DFT results

Crystal & Symmetry & Method & Result \\
\hline
NaTl$_{2}$F$_{7}$ & R$\bar{3}$m & hybrid DFT (HSE06) & computed smallest direct gap 4.12 eV; computed E$_{g}$ (with SOC) 3.58 eV; computed SOC-corrected minimum direct gap 4.11 eV \\
Cu$_{3}$V$_{4}$S$_{8}$ & Cm & hybrid DFT (HSE06) & computed smallest direct gap 0.68 eV \\
BaFTe2Y & P4/mmm, #123 & hybrid DFT (HSE06) & computed smallest direct gap 1.49 eV; computed E$_{g}$ (with SOC) 1.46 eV; computed SOC-corrected minimum direct gap 1.46 eV \\
AgNp$_{4}$O$_{12}$ & P$\bar{1}$ & hybrid DFT (HSE06) & computed smallest direct gap 2.55 eV \\
Rb$_{2}$ZnCo$_{3}$F$_{12}$ & P$\bar{1}$ & hybrid DFT (HSE06) & computed smallest direct gap 1.59 eV \\
GaSiS3 & P-31m & hybrid DFT (HSE06) & computed smallest direct gap 2.65 eV; computed E$_{g}$ (with SOC) 2.22 eV \\
Ra$_{2}$CeTaO$_{6}$ & C2/m & hybrid DFT (HSE06) & computed smallest direct gap 2.49 eV \\
Mn$_{5}$W(PO$_{4}$)$_{6}$ & P1 & hybrid DFT (HSE06) & computed smallest direct gap 1.94 eV; computed E$_{g}$ (with SOC) 1.66 eV \\
Ag2HgCdF8 & F222 & DFT (r2SCAN) & computed smallest direct gap 1.29 eV; computed E$_{g}$ (with SOC) 1.04 eV \\
FeV$_{5}$O$_{12}$ & P1 & hybrid DFT (HSE06) & computed smallest direct gap 0.92 eV \\
NaPuSnBr$_{6}$ & P$\bar{3}$1c & hybrid DFT (HSE06) & computed smallest direct gap 2.90 eV \\
Zn$_{2}$Sn$_{2}$SbAs$_{3}$ & C2 & hybrid DFT (HSE06) & computed smallest direct gap 0.52 eV; computed E$_{g}$ (with SOC) 0.40 eV; computed SOC-corrected minimum direct gap 0.40 eV \\